Calculated properties

ordered Sc₀.₃₇₅In₀.₃₇₅Ga₀.₂₅N [P2/m], +2.4% biaxial strain in the (010) plane by DD-r²SCANH → computed band-gap energy 2.12 eV
Ba2Er2O5 [C2/m], +1.5% biaxial strain in the (010) plane by r2SCAN → computed band-gap energy 2.87 eV